DFT results

Mg₂RuIrZn₂ in Amm2, No. 38, (1+1) SL | PET-OMat-S (machine-learned potential) | elastic Debye temperature: 314.5 K
V₁₀PtRh in Pmmm, No. 47, (1+1) SL | r²SCAN | mean distance from Pt to its 8 nearest neighbours: 2.612 Å